Simulation summary

| Crystal | System | Theory | Calculated band gap [eV] |
|---|---|---|---|
| roterbärite (BiPdCuSe₃) | (001) surface plane, film thickness 13.3 Å | r²SCAN+D3(BJ)-ATM | 0.6 |